We ran optB88-vdW on Hf at the Sc position (site 2 of 5) in tetragonal Mg₃Sc₁₂Zr [P4/mmm] (site fraction 1/24) and found that its density of states within about 0.4 eV of the Fermi level is 1.628 states/eV per atom. When Y3Pd2In3 [P31m] is calculated with DFT (r2SCAN), the density of states within about 0.4 eV of the Fermi level is 0.551 states/eV per atom. When a neutral Se vacancy defect in rhombohedral Y₄TeSe₂ [R3̄m] (28-atom host supercell) is calculated with DFT (PBEsol), the density of states within about 0.4 eV of the Fermi level is 0.684 states/eV per atom. When orthorhombic Mg₃RuPd₂In₂Ge [Amm2] is calculated with SOGGA, the density of states within about 0.4 eV of the Fermi level is 0.392 states/eV per atom and the energy of mixing from Mg3RuPd2Ge3 and Mg3RuPd2In3 in the P-62m structure is -12.08 meV/atom. We ran DFT (PBEsol) on Y at the La position (3-fold site) in orthorhombic La₅Pt₂Sn [Fmmm] (site fraction 1/20) and found that its density of states within about 0.4 eV of the Fermi level is 1.066 states/eV per atom. We ran N12 on Hf at the Sr position in tetragonal SrCa₂Cu₂ [P4/mbm] (site fraction 1/6) and found that its density of states within about 0.4 eV of the Fermi level is 0.742 states/eV per atom. When N at the C position (site 2 of 5) in trigonal TiSi₃TaC₅ [P3m1] (site fraction 1/20) is calculated with DFT (LDA), the density of states within about 0.4 eV of the Fermi level is 0.193 states/eV per atom. When a neutral Ir vacancy defect in orthorhombic IrRh [Pmmn] (32-atom host supercell) is calculated with hybrid DFT (HSE06), the density of states within about 0.4 eV of the Fermi level is 0.830 states/eV per atom. We ran DFT (PBEsol) on a neutral As antisite on the Co site (12-fold site) in tetragonal CrCo₅As [P4/mmm] (28-atom host supercell) and found that its density of states within about 0.4 eV of the Fermi level is 0.988 states/eV per atom, its net spin moment of the cell is 0.028 μB and its largest spin moment on one atom is 0.346 μB. When a neutral Mn vacancy in TaMn2Ga [Fm-3m] (32-atom cell) is calculated with DFT (r2SCAN), the density of states within about 0.4 eV of the Fermi level is 0.580 states/eV per atom, the spin polarisation near the Fermi level is -1.92 %, the net spin moment of the cell is 38.03 μB and the largest spin moment on one atom is 3.409 μB. When TiAu4Zn3 [Cmmm] is calculated with DFT (r2SCAN), the density of states within about 0.4 eV of the Fermi level is 0.476 states/eV per atom. When triclinic Y₉ZrIn₆ [P1] (dopants far apart) is calculated with DFT (r2SCAN), the density of states within about 0.4 eV of the Fermi level is 0.850 states/eV per atom and the interaction energy of the pair (negative for attraction) is 0.655 eV. When tetragonal ZrTa₄Co [P4/mmm] is calculated with GAM, the density of states within about 0.4 eV of the Fermi level is 1.171 states/eV per atom. We ran TPSS on tetragonal Mo₃B₂ [P4/mbm] and found that its density of states within about 0.4 eV of the Fermi level is 0.522 states/eV per atom. When a neutral Pt vacancy defect (site 3 of 7) in monoclinic Pt₇PdGe₂Si₆ [Pm] (32-atom host supercell) is calculated with r²SCAN+D3(BJ), the density of states within about 0.4 eV of the Fermi level is 0.229 states/eV per atom. We ran DFT (r2SCAN) on N at the O position (4-fold site) in tetragonal La₂Nb₂O₅S₂ [I4/mmm] (doped with 10% nitrogen) and found that its density of states within about 0.4 eV of the Fermi level is 0.311 states/eV per atom.